| formula | system | functional | remark | mean formation energy per adsorbate (8.5 per nm², against CH4(g) and H2(g)) [eV] |
|---|---|---|---|---|
| C adlayer on θ-CuAl2(101) (Al/Cu termination) | 1.41 nm² cell | rev-vdW-DF2 | not checked against measurements; the surface itself rearranges; may be far too high, as forms that rebuild the surface were set aside | 2.00 |